Simulation summary

crystal & space group & system & method & result \\
\hline
intermetallic Au7Pt2 & P-31m & - & EAM (force field) & volume 16.5 A^3/atom \\
cerium bromide (CeBr3) & P6_3/m & - & GGA-PBEsol & largest atomic spin magnetic moment 0.984 μB \\
ordered Ge0.75Sn0.25Se0.5Te0.5 & P4/mmm & - & r²SCAN & E_f -0.06 eV per atom \\
Ta6C (tantalum carbide) & P-31m & - & GGA-PBEsol & volume 16.4 A^3/atom \\
AgAlGeS4 & I-4 & - & SCAN0 & optical absorption threshold at 10 per micron 4.422 eV; power reflection coefficient at 589 nm 16.69 %; refractive index at 589 nm 2.381; Im(ñ) at 589 nm 0.000; refractive index at 193 nm 2.972; Im(ñ) at 193 nm 1.251 \\
BLiSe2 & I-42d & -0.5% [001] uniaxial strain & HSE & a-axis length 5.659 Å; unit cell dimension c 8.761 Å; crystal density 4.159 g/cm^3; mean nearest-neighbour (NN) spacing 2.184 Å; shortest center-to-vertex distance in the Li coordination polyhedron 2.535 Å; longest Li–X distance (X = first-shell neighbor) 2.535 Å \\
VZrPt2S8 & P3m1 & - & rev-vdW-DF2 & DOS near EF (about ±0.4 eV) 0.309 states/eV per atom; spin polarisation near the Fermi level 59.82 %; largest atomic spin magnetic moment 1.204 μB \\
Al2Ti2O7 & C2/c & at 3 GPa & HSE06+BSE & Eb (lowest direct exciton) 1.556 eV; optical gap (lowest bright exciton) 3.942 eV; refractive index n at 589 nm with electron-hole interaction 2.045 \\